Computed values

| compound | space group | method | cell volume per atom [Å³ per atom] |
|---|---|---|---|
| Cs4Cl3Br | I4/mmm | DFT (r2SCAN) | 45 |